Simulation summary

At the r²SCAN level, KPt2S3 in R-3m shows a heat of formation of -0.8 eV atom⁻¹. According to r²SCAN, G-La2Si2O7 in P21/c has a heat of formation of -3.5 eV atom⁻¹. At the vdW-DF3-opt2 level, rhombohedral Ge3PbTe4 in R3m shows a heat of formation of -0.2 eV atom⁻¹. According to r²SCAN, tetragonal AlZn2Zr in P4/mmm has a heat of formation of -0.4 eV atom⁻¹. At the r²SCAN level, orthorhombic NbPt3 in Pmmn shows a heat of formation of -0.7 eV atom⁻¹. According to r²SCAN, orthorhombic IrLaRu2Si2 in Cmmm has a heat of formation of -0.8 eV atom⁻¹. At the r²SCAN level, rhombohedral GeRh3Y2 in R-3m shows a heat of formation of -0.9 eV atom⁻¹. At the r²SCAN level, h-ZrRuP in P-62m shows a heat of formation of -1.2 eV atom⁻¹. According to r²SCAN, tetragonal H8MnY in I-4m2 has a heat of formation of -0.2 eV atom⁻¹. At the vdW-DF3-opt2 level, trigonal HLiMoN2 in P3m1 shows a heat of formation of -0.7 eV atom⁻¹. At the r²SCAN level, double perovskite CaO6Sr2U shows a heat of formation of -3.4 eV atom⁻¹. At the r²SCAN level, tetragonal Cl2CsFPb in P4/mmm shows a heat of formation of -2.1 eV atom⁻¹. At the r²SCAN level, rhombohedral H2SnTa3 in R32 shows a heat of formation of -0.1 eV atom⁻¹. At the r²SCAN level, orthorhombic KNaTl in Cmcm shows a heat of formation of -0.1 eV atom⁻¹. According to r²SCAN, orthorhombic H3LiNi in Cmmm has a heat of formation of 0.0 eV atom⁻¹. According to r2SCAN+rVV10, alpha-BiBr in C2/m has a heat of formation of -0.5 eV atom⁻¹. At the r²SCAN level, Hf3Tc2Zn in P-3m1 shows a heat of formation of -0.5 eV atom⁻¹. At the r²SCAN level, tetragonal Ga5Pd in I4/mcm shows a heat of formation of -0.2 eV atom⁻¹. Experiment gives SYb (Fm-3m) a formation enthalpy of -97.9 kcal/mol (298 K). At the r²SCAN level, NaCl-type SYb shows a heat of formation of -2.5 eV atom⁻¹. At the r2SCAN+rVV10 level, Cs2HF in P4/mmm shows a heat of formation of -1.6 eV atom⁻¹. At the r²SCAN level, cubic CuLiMgPt in F-43m shows a heat of formation of -0.4 eV atom⁻¹. According to r²SCAN, monoclinic AlO4Ta in C2/m has a heat of formation of -3.2 eV atom⁻¹. At the r²SCAN level, YPt3H in Pm-3m shows a heat of formation of -0.8 eV atom⁻¹. According to HSE06, rhombohedral Mg2O6SbSc in R3 has a heat of formation of -2.6 eV atom⁻¹.